Computed values

According to TM, In3Te4 [R-3m] (+3% uniaxial strain along [0001], other dimensions held) has an average DOS within approximately ±0.2 eV of the Fermi level of 0.206 states/eV per atom.
According to rev-vdW-DF2, NbHf₂Te₆ [P3̄1m, trigonal] (P-31m order with 33% unlike pairs) has a volume of 28.4 Å3/atom.
According to PBEsol, V2Cu [Fmmm] (+2.4% biaxial strain in the (001) plane) has an average Fermi velocity of 3.197 10⁵ m/s, an elastic strain energy of 10.86 meV atom⁻¹ and an average in-plane stress (tensile positive) of 5.718 GPa.
At the PBEsol+DMFT level, AlCr [Fd3̄m, cubic] (+3% biaxial strain in the (110) plane) shows a largest screened d-shell local moment in the paramagnetic phase of 0.166 μB, a largest instantaneous d-shell magnetic moment of 2.013 μB and a quasiparticle mass renormalization of 1.312.
At the PBEsol level, NiFr₂H₄ [I4/mmm, tetragonal] (on the lattice of Fr2PtH4) shows a polycrystalline shear modulus in the Voigt-Reuss-Hill approximation of 4.54 GPa, a Hill-averaged Young's modulus of 11.86 GPa, an elastic modulus C11 of 13.38 GPa, an elastic modulus C12 of 8.21 GPa and an elastic modulus C13 of 6.49 GPa.
According to SevenNet-0+D3(BJ) (machine-learned potential), PSF₃ [Pmn2₁, orthorhombic] (at 8 GPa) has a volume of 12.8 Å3/atom.
At the LAK level, AuNi₂Ti [P4/mmm, tetragonal] shows an average DOS within approximately ±0.2 eV of the Fermi level of 1.195 states/eV per atom and an average Fermi velocity of 1.969 10⁵ m/s.
According to HSE06, AlAgMgSe₃ [Cm, monoclinic] (-1% uniaxial strain along [010]) has a theoretical Eg (direct) of 1.923 eV, a harmonic average of the effective mass of holes over crystal directions of 0.875 m_0, an elastic strain energy of 0.445 meV atom⁻¹ and a stress along the uniaxial loading direction (positive for tension) of -0.565 GPa.
At the LDA level, GeSi₉C₂ [P3m1, trigonal] shows an average DOS within approximately ±0.4 eV of the Fermi level of 0.129 states/eV per atom.
Experiment gives Cu2ZnSiTe4 (I-42m) a band gap of 1.47 eV (stannite, 300 K, direct). At the revPBE0 level, stannite Cu2ZnSiTe4 [I-42m] shows a theoretical Eg (direct) of 1.827 eV.
According to PBE0, Sn2Pb2SSe3 [P3m1] (at 1.5 GPa) has a theoretical VBM–CBM gap of 1.84 eV.
At the r²SCANh level, EuFCl [P4/nmm, tetragonal] (+2% uniaxial strain along [001], other dimensions held) shows a largest atomic spin magnetic moment of 6.626 μB.
At the r²SCAN+rVV10 level, InRuCa [Pnma, orthorhombic] shows an enthalpy of formation of -0.08 eV atom⁻¹.
At the rVV10+SOC level, VSnS₂Se₂ [P3̄m1, trigonal] shows an average DOS within approximately ±0.2 eV of the Fermi level of 0.330 states/eV per atom, a largest atomic spin magnetic moment of 1.221 μB and a largest magnitude of the atomic orbital moment μL of 0.017 μB.
According to MACE-MPA-0 (machine-learned potential), ScRuBi₂O₆ [P4/mmm, tetragonal] has an elastic modulus C44 of 40.12 GPa, a Poisson's ratio (Voigt–Reuss–Hill average) of 0.346, a longitudinal wave velocity of the polycrystalline aggregate of 5.300 km s⁻¹, a transverse elastic wave velocity in the polycrystal of 2.574 km s⁻¹ and a Debye temperature (elastic) of 364.9 K.
At the HSE06 level, Fe2AgGa3 [P4/mmm] (remark: doubtful: it relaxed to a cell whose proportions differ from the given one's by over 8%) shows a volume of 15.0 Å3/atom.
At the vdW-DF3-opt1 level, Nb₂TiS₂Se₄ [P3m1, trigonal] shows an enthalpy of formation of -1.02 eV atom⁻¹.
At the HSE06 level, MgAgCaSr [P2₁/m, monoclinic] shows an average DOS within approximately ±0.4 eV of the Fermi level of 0.567 states/eV per atom.
According to PBEsol, MgK2SiTeSe3 [Cm] has a ⟨dNN⟩ (K site, 14-fold coordination) of 3.618 Å.
At the HSE12 level, Cs₂HAuBr₆ [I4/mmm, tetragonal] shows a theoretical Eg (direct) of 2.632 eV.
According to PBEsol, CrNi2Al [Pm-3m] (remark: not the ground state) has an average DOS within approximately ±0.4 eV of the Fermi level of 0.924 states/eV per atom, a spin polarization near EF of 12.78 %, a largest atomic spin magnetic moment of 2.248 μB and a total energy with respect to the Fm3̄m-ordered phase of 30.41 meV atom⁻¹.
According to HSE06, MoLi₃O₃H₃ [R3, rhombohedral] has a theoretical VBM–CBM gap of 4.24 eV.
At the r2SCAN level, AsAl₂CNO [R3̄m, rhombohedral] shows a volume of 11.4 Å3/atom.
At the r2SCAN level, BiSn₄In₄Sb₃ [Pm, monoclinic] shows a ρ of 7.008 g/cm³ and a mean nearest-neighbour (NN) spacing of 3.033 Å.
According to PET-OMat-S (machine-learned potential), Ni₃Pt₄Cr [I4/mmm, tetragonal] (-1.2% uniaxial strain along [001]) has a volume of 13.5 Å3/atom.
At the r2SCAN level, BaScSiF [P4/nmm] (remark: doubtful) shows an average electron effective mass of 2.42 m_0.
According to r2SCAN, Rb₂I₃BrF₂ [Pmm2, orthorhombic] has a total energy with respect to the I4mm-ordered phase of -6.225 meV atom⁻¹.
According to PBEsol, GaNi₂Y [P6₃/mmc, hexagonal] (-1.5% biaxial strain in the (0001) plane) has a volume of 15.6 Å3/atom.
According to PBEsol, Nb₂TaSi₆ [P1, triclinic] has an enthalpy of formation of -0.64 eV atom⁻¹.
According to PET-OMAD-S (machine-learned potential), SnMgPb₂S₄ [R3̄m, rhombohedral] has a volume of 23.0 Å3/atom.
According to PBEsol, Co₂Ge₃ [C2/c, monoclinic] has an enthalpy of formation of -0.21 eV atom⁻¹.
According to evGW0@r²SCAN, Hf₂CaBa₃O₈ [P3̄m1, trigonal] has a theoretical VBM–CBM gap of 5.61 eV.